The recoil ejection of Zr from the surface of rearranged bare m-ZrO<sub>2</sub> (001) (Zr atom 0.92 Å below the topmost atom, with 5 Zr-O bonds to the surface, recoil along the outward surface normal, 1.07 nm² cell, 0 K) was studied in r2SCAN molecular dynamics (remark: not checked against measurements; may be off, as the trajectory didn't conserve energy well; the free atom's calculated spin isn't the real one's), where its outward translational energy of desorbed ZrO<sub>2</sub> (estimated, 12.57 eV recoil) equals 0.35 eV.
An O atom (bonded to 2 In and 1 Ga; to 3 In and 1 Ga without the defect; 3.40 Å from the defect) at an O vacancy (charge 0; the missing O was bonded to 4 In; nearest metals In at 1.6 Å, In at 2.2 Å, In at 2.2 Å, In at 2.6 Å and In at 3.6 Å) in non-crystalline In-Ga oxide of metal composition In:Ga = 2:1 was studied in LAK on r2SCAN geometries (remark: such values missed their lab check; a learned potential made the glass), where its oxygen-17 quadrupolar coupling C_Q equals 3.64 MHz.
Nb on Hf's site next to a vacancy of O in monoclinic HfO2 (P21/c) (charge +1, on the O site with 4 Hf at 2.14 to 2.25 Å, atom: Hf with 6 O at 2.04 to 2.20 Å, 2.2 Å from the defect) was studied in r2SCAN ΔSCF (remark: such values missed their lab check, which had only other elements; the frozen core may make Hf's shifts 10 to 20% too large), where its ΔBE(Hf 4f) vs. defect-free bulk equals -0.22 eV, its initial-state Hf 4f binding-energy shift with respect to the pristine crystal equals 0.13 eV and its final-state relaxation contribution to the Hf 4f BE shift from the perfect-lattice value equals -0.35 eV.
Within HSE06 band edges on the r2SCAN+rVV10 line-up, (0001)-oriented wurtzite-type Ga<sub>0.67</sub>Sc<sub>0.33</sub>N between B-terminated TiB<sub>2</sub>(0001) electrodes at zero bias (N = 8 cation planes, zigzag-chain ordering of the minority cation, TiB<sub>2</sub> (AlB<sub>2</sub> type) strained to the film, monodomain) (remark: this method missed its lab check; the electrode is strained by up to 5.3%; an electrode reconstructed; an interface reacted) is found to have an electron Schottky barrier height with polarization pointing away from the interface of 2.01 eV, an n-type SBH (polarization into the interface) of 2.95 eV, a φ<sub>Bp</sub> at the interface where P points from the electrode into the film of 2.29 eV and a Φ<sub>p</sub> (P pointing toward the interface) of 1.35 eV.
Within transition-state theory with Eckart tunneling on PBE0-D3(BJ)//ωB97X-D3(BJ) (ωB97X-V for some structures), the gas-phase protolysis WH2(O)Cl2 + H2 → WH3(O)Cl + HCl (remark: the same calculation in ωB97M-V missed its lab check on rates) is found to have a log₁₀[k<sub>∞</sub>(100 °C)/(cm³ molec⁻¹ s⁻¹)] of -25.8, a log₁₀[k<sub>∞</sub>(200 °C)/(cm³ molec⁻¹ s⁻¹)] of -22.9, a log₁₀[k<sub>∞</sub>(300 °C)/(cm³ molec⁻¹ s⁻¹)] of -20.9 and a log₁₀[k<sub>∞</sub>(400 °C)/(cm³ molec⁻¹ s⁻¹)] of -19.6.
Within LC-ωPBE-D3(BJ)/SMD//B3LYP-D4, the Ti(OH)<sub>3</sub>-NHTi(OH)<sub>3</sub> + HF<sub>2</sub>⁻ reaction in water (Ti–N cleavage, cluster model of an oxidized Ti nitride surface) (3 additional explicit waters, etchant concentration 1 mol/L, via initial coordination of the entering group to the metal) (remark: this method missed its lab check; includes the metal's uptake of water; the metal may hold too few waters; forms with a further bridge, which can be much lower, were left out) is found to have a G(product complex) − G(separated reactants) at 25 °C of -132.6 kJ mol⁻¹.
An In atom (bonded to 6 O; 3.44 Å from the defect) at an O vacancy holding two H (charge +2; as one H on metal and a hydroxyl; the missing O was bonded to 2 In and 1 Ga; nearest metals In at 2.0 Å, In at 2.1 Å, Ga at 2.8 Å, Ga at 3.0 Å and Ga at 3.4 Å) in amorphous indium gallium zinc oxide with an atomic ratio of In:Ga:Zn = 3:2:1 was studied in LAK on r2SCAN geometries (remark: such values missed their lab check, which had only other elements; a learned potential made the glass; the sign means little, as η is near 1), where its ¹¹⁵In quadrupolar coupling constant C_Q equals -283 MHz.
Within r2SCAN, an O atom (bonded to 1 In and 2 Ga; 2.56 Å from the defect) at interstitial H (charge -1; as a hydroxyl; nearest metals Ga at 2.4 Å, Ga at 2.4 Å, Ga at 2.5 Å, In at 2.6 Å and Ga at 3.1 Å) in non-crystalline In-Ga oxide of metal composition In:Ga = 1:2 (remark: such values missed their lab check; a learned potential made the glass; metals trap two of the electrons, and in HSE06 such forms are almost never as stable as charge +1; includes a lasting rearrangement of the glass) is found to have an oxygen-17 quadrupolar coupling C_Q of 5.91 MHz and an electric field gradient asymmetry parameter of 0.39.
Within harmonic transition-state theory on optB88-vdW//rev-vdW-DF2, the decomposition of surface-bound CH<sub>3</sub>CH(CH<sub>3</sub>)OH to surface-bound CH<sub>3</sub>CH(CH<sub>3</sub>)O and H on Ir(111) with 2.9 coadsorbed CH<sub>2</sub>CHCH<sub>2</sub> per nm² (cell cross-section 1.03 nm^2) (remark: the same calculation in rev-vdW-DF2 missed its lab check on clean surfaces' barriers; the layer rearranges into a higher form than its reference, and a lower one may exist; may be too fast, as any rise to the separated fragments isn't counted) is found to have a lg(k<sub>fwd</sub>/s⁻¹) at 200 °C of 8.4, a lg(k<sub>fwd</sub>/s⁻¹) at 300 °C of 9.1 and a lg(k<sub>fwd</sub>/s⁻¹) at 400 °C of 9.6.
Zr in place of one Ir atom 0.8 Å below the Si-terminated IrSi(011) surface (axes b < a < c) was studied in RPBE on rescaled rev-vdW-DF2 geometries (remark: the same calculation in rev-vdW-DF2 missed its lab check on pure metals; reference state: a whole plane shifted sideways, so it may depend on the slab's size), where its energy change on moving the impurity to this site from an equivalent site 3.5 Å below the surface equals 0.04 eV.
GaAlAs2 (P-4m2) with S on 6.25% of the As sites (1.4×10²¹ cm⁻³) (ordered alloy, periodic array of neutral dopants, at the undoped r2SCAN lattice, no spin-orbit coupling) was studied in HSE06 on r2SCAN geometries (remark: not checked against measurements), where its scattering potential of the dopant for conduction electrons (product of cell volume and r.m.s. matrix element, wave vector change 1.11 Å⁻¹, 0.00 eV from the band edge) equals 63 eV Å³.
the ALD surface step CH<sub>3</sub>OH* + Cl* → CH<sub>3</sub>O* + HCl* on Ru(0001) with 5.9 nm⁻² of preadsorbed Cl (cell cross-section 1.02 nm^2) was studied in harmonic transition-state theory on rev-vdW-DF2 (remark: this method missed its lab check on clean surfaces' barriers; the saddle has no imaginary mode on a rigid slab; the barrier may be too low, as DFT didn't follow the whole path; DFT didn't follow the whole path; the saddle is mainly another motion than the bond's breaking), where its log10 of the forward rate constant in s⁻¹ at 200 °C, per site at unit coverages equals -4.1, its log10 of the forward rate constant in s⁻¹ at 300 °C, per site at unit coverages equals -1.2, its log10 of the forward rate constant in s⁻¹ at 400 °C, per site at unit coverages equals 0.8 and its log10(k<sub>rev</sub>/s⁻¹) at 300 °C, per site at unit coverages equals 6.9.